## Ru interstitial migrating along the Σ3 (112)[11̄0] symmetric tilt boundary of a bicrystal of CsCl-type RuAl
r²SCAN results
remark: not checked against measurements; the defect's lowest form includes an antisite, and might come apart
E_seg relative to the same defect in bulk RuAl (negative = bound): -0.89 eV

## diffusion of the Al self-interstitial along the coincidence interface of RuAl(110) with N-terminated TiN(111), matched at 13:21 surface cells, rotated by 11.3°, TiN strained by 1.7% and -1.2%
RPBE results
remark: the same calculation in r2SCAN missed its lab check; an idealized interface; the defect's lowest form includes an antisite, and might come apart
E_seg relative to the same defect in bulk RuAl (negative = bound): -2.67 eV